* cubic AgCl (100)/orthorhombic BaZnF4 (010) interface: r2SCAN+rVV10 work per unit area to separate the interface into two free surfaces 0.425 J/m2, minimum atom–atom distance between film and substrate 2.44 angstrom, interface dipole 0.451 eV
* hexagonal NbN (10-10)/antifluorite Na2Te (110) interface: r2SCAN+rVV10 with HSE06 band edges (remark: this method failed a lab check: a barrier's change between two metals on one substrate) electron Schottky barrier 1.09 eV, hole Schottky barrier 1.63 eV